Simulation summary

Within r2SCAN+rVV10, the neutral Cs(i) defect in caesium hexachlorogermanate (Fm-3m, cubic) (36-atom simulation cell, with respect to the elemental phases) (remark: doubtful: it includes the strain energy of another functional's geometry) is found to have an E_f of 0.01 eV.
Within DFT-LDA, a neutral Al-on-Zn antisite in ZnAl2O4 spinel (Fd-3m) (28-atom cell, from the pure elements) (remark: doubtful: it includes the strain energy of another functional's geometry) is found to have an E_f of -0.41 eV.
Within PET-OMat-S (machine-learned potential), a neutral Y vacancy in YNi2B2C (I4/mmm) (30-atom cell, from the pure elements) is found to have an E_f of 4.45 eV.
Within SevenNet-0 (machine-learned potential), the neutral Se(S) defect in HfS2Se2Ti (P-3m1, trigonal) (24-atom simulation cell, with respect to the elemental phases) (remark: doubtful: it includes the strain energy of another functional's geometry) is found to have an E_f of 0.25 eV.
A neutral Sb-on-Bi antisite in Ge2BiSbTe5 (Cm) (36-atom cell, from the pure elements) was studied in DFT-LDA (remark: doubtful: it includes the strain energy of another functional's geometry), where its E_f equals 0.17 eV.
Within BLYP, the neutral Ru(Ta) defect in ordered Ta0.5Nb0.5Ru3 (P4/mmm, tetragonal) (32-atom simulation cell, with respect to the elemental phases) (remark: doubtful: it includes the strain energy of another functional's geometry) is found to have an E_f of 0.73 eV.
Within PBE+D3, a neutral P-on-Al antisite in AlP (Imm2) (under +0.8% of biaxial strain in the (110) plane, 32-atom cell, Al-rich) (remark: doubtful: it includes the strain energy of another functional's geometry) is found to have an E_f of 4.13 eV.
Within MACE-MPA-0 (machine-learned potential), the neutral V(O) defect (next to 1 Ge, 1 Si and 1 Sn) in GeO8SiSn2 (Immm, orthorhombic) (24-atom simulation cell, with respect to the elemental phases) is found to have an E_f of 3.83 eV.
Within r2SCAN meta-GGA, the neutral V(Ta) defect in ordered Ta0.5Nb0.5C (P4/mmm, tetragonal) (32-atom simulation cell, with respect to the elemental phases) (remark: doubtful) is found to have an E_f of 4.13 eV.
The neutral V(P) defect in KPSn (P6_3mc, hexagonal) (24-atom simulation cell, with respect to the elemental phases) was studied in DFT-LDA (remark: doubtful: it includes the strain energy of another functional's geometry), where its E_f equals 1.73 eV.
Within PBE+D3(BJ), the neutral V(Te) defect in α-tellurium(IV) oxide (Te-rich environment, 24 atoms per supercell) (remark: doubtful: it includes the strain energy of another functional's geometry) is found to have an E_f of 5.59 eV.
A neutral Na vacancy (6-fold site) in Na3AlGeSe (Cc) (24-atom cell, from the pure elements) was studied in DFT (PBEsol), where its E_f equals 1.12 eV.
Within DFT (PBE), the neutral V(C) defect (site 2 of 2) in Al2C3Zr5 (C2/m, monoclinic) (30-atom simulation cell, with respect to the elemental phases) (remark: doubtful: it includes the strain energy of another functional's geometry) is found to have an E_f of 3.07 eV.
Within DFT-LDA, the neutral S(i) defect in ordered MoS1.5Se0.5 (P3m1, trigonal) (24-atom simulation cell, with respect to the elemental phases) (remark: doubtful: it includes the strain energy of another functional's geometry) is found to have an E_f of 2.18 eV.
The neutral V(S) defect (site 1 of 5) in Cu6S5Se (P3m1, trigonal) (36-atom simulation cell, with respect to the elemental phases) was studied in DFT (PBE), where its E_f equals 1.35 eV.
Within DFT (PBE), the neutral Al(i) defect in Al5BP6 (Cm, monoclinic) (36-atom simulation cell, with respect to the elemental phases) is found to have an E_f of 1.70 eV.
Within DFT-LDA, the neutral V(Cd) defect in ordered Cd0.5Zn0.5Te (P-4m2, tetragonal) (32-atom simulation cell, with respect to the elemental phases) (remark: doubtful: it includes the strain energy of another functional's geometry) is found to have an E_f of 2.17 eV.
The neutral V(N) defect (site 2 of 4) in Al4N6ScY (Cm, monoclinic) (36-atom simulation cell, with respect to the elemental phases) was studied in DFT (PBEsol), where its E_f equals 4.69 eV.
A neutral N vacancy in δ′-NbN (P63/mmc) (36-atom cell, N-rich) was studied in SCAN (remark: doubtful: it includes the strain energy of another functional's geometry), where its E_f equals 2.89 eV.
The neutral H(i) defect in Hf6O (P-31c, trigonal) (Hf-rich environment, 42 atoms per supercell) was studied in PET-OMat-S (machine-learned potential), where its E_f equals -0.41 eV.
Within DFT (PBEsol), the neutral V(F) defect (site 3 of 4) in CuF8Na4Pd (P-1, triclinic) (28-atom simulation cell, with respect to the elemental phases) is found to have an E_f of 3.63 eV.
Within r2SCAN meta-GGA, the neutral V(Hf) defect in C4HfNbTa2 (Cmmm, orthorhombic) (32-atom simulation cell, with respect to the elemental phases) is found to have an E_f of 5.48 eV.
The neutral Nb(Ti) defect (site 2 of 3) in B4NbTi3 (Pm, monoclinic) ((010) biaxial strain ε = -2.4% (indexed on the ordered crystal's axes), 32 atoms per cell, elemental reference states) was studied in AM05 (remark: doubtful: it includes the strain energy of another functional's geometry), where its E_f equals -0.01 eV.
Within DFT (PBE), the neutral Pt(Si) defect (site 4 of 4) in Pt3Si4Zr (Pm, monoclinic) (32-atom simulation cell, with respect to the elemental phases) is found to have an E_f of 0.05 eV.